Compound  Case  Functional  Remark  Core-level Zn 2p binding-energy shift (relative to its element's mean in the defect-free film) [eV]
amorphous InGaZnO₄ (a-InGaZnO₄)  Zn atom (with a share of the trapped electrons; neighbours O at 1.99, 1.99 and 2.17 Å; nearest metal Ga at 2.43 Å; 4.09 Å from the defect) at interstitial H (charge -1; as a hydroxyl; nearest metals In at 2.5 Å, Ga at 2.6 Å, Ga at 2.7 Å, In at 2.8 Å and Ga at 2.9 Å)  HSE06 ΔSCF on r2SCAN geometries  not checked against measurements; a learned potential made the glass; metals trap two of the electrons, and in HSE06 such forms are almost never as stable as charge +1; without the cell's charged background, about 0.2 eV higher per unit of positive charge  0.06